## CaPbHgCl6 (P-31c)
r2SCAN+rVV10 results
first-neighbor distance r(Hg–Cl): 2.67 Å
first-neighbor distance r(Ca–Cl): 2.72 Å
first-neighbor distance r(Pb–Cl): 2.89 Å

## C8H24As6BiN2RbS12 (R-3)
r2SCAN shifted to the HSE06 gap+SOC results
absorption threshold for vertical transitions at α = 1 μm⁻¹: 2.76 eV
calculated offset of the absorption onset above the band gap: 0.21 eV
absorption threshold for vertical transitions at α = 10 μm⁻¹: 2.76 eV
coefficient of direct absorption for 589 nm light: 0.00 per μm
ideal solar cell efficiency for a 0.5 μm thick absorber with direct absorption only: 7.0 %